First-principles data

crystal	case	functional	remark	result
dried a-SiO2 substrate with strained Si exposed at the surface and free OH at 1.4 groups/nm²	tetrakis(ethylmethylamido)hafnium adsorbed, 1.45 nm² cell	transition-state theory on rev-vdW-DF2//r2SCAN+rVV10	not checked against measurements; one patch of a glass that a learned potential made; the slab has a lower form	Arrhenius activation energy for molecular desorption (250 °C) 3.12 eV; log10 of the first-order rate constant for molecular desorption in s⁻¹ at 150 °C -13.1; log10 of the first-order rate constant for molecular desorption in s⁻¹ at 250 °C -6.0; log10 of the first-order rate constant for molecular desorption in s⁻¹ at 350 °C -1.2; log10 of the first-order rate constant for molecular desorption in s⁻¹ at 450 °C 2.2
clean W(110) surface	MoCl5 adsorbed on a full inhibitor layer of acetylacetone (enol) (bound by Hacac → C5H7O2* + ½ H2; 2.7 per nm²), 1.48 nm² cell	transition-state theory on optB88-vdW//r2SCAN+rVV10	not checked against measurements; the inhibitors move aside, over an unknown barrier; with estimated vibrations	Arrhenius activation energy for molecular desorption (400 °C) 1.00 eV; log10 of the first-order rate constant for molecular desorption in s⁻¹ at 250 °C 9.0; log10 of the first-order rate constant for molecular desorption in s⁻¹ at 400 °C 11.2; log10 of the first-order rate constant for molecular desorption in s⁻¹ at 550 °C 12.5
a-Si3N4 with 4.3 NH2/nm² and 4.3 NH/nm²	dicarbonyl(methylcyclopentadienyl)(nitrosyl)molybdenum adsorbed on a full inhibitor layer of acetylacetone (enol) (bound by Hacac + NH2* → C5H7O2* + NH3; 3.4 per nm²), less one molecule per cell,, 1.16 nm² cell	transition-state theory on ωB97M-V//r2SCAN+rVV10	not checked against measurements; one patch of a glass that a learned potential made; the slab has a lower form; with estimated vibrations	Arrhenius activation energy for molecular desorption (250 °C) 0.82 eV; log10 of the first-order rate constant for molecular desorption in s⁻¹ at 150 °C 8.1; log10 of the first-order rate constant for molecular desorption in s⁻¹ at 250 °C 10.0; log10 of the first-order rate constant for molecular desorption in s⁻¹ at 350 °C 11.2
pristine amorphous Al2O3	MoCl5 adsorbed, 1.11 nm² cell	transition-state theory on HSE06-D3(BJ)//r2SCAN+rVV10	not checked against measurements; one patch of a glass that a learned potential made; the adsorbed molecule has a nearly broken bond	Arrhenius activation energy for molecular desorption (250 °C) 2.90 eV; log10 of the first-order rate constant for molecular desorption in s⁻¹ at 150 °C -16.5; log10 of the first-order rate constant for molecular desorption in s⁻¹ at 250 °C -9.9; log10 of the first-order rate constant for molecular desorption in s⁻¹ at 350 °C -5.4; log10 of the first-order rate constant for molecular desorption in s⁻¹ at 450 °C -2.2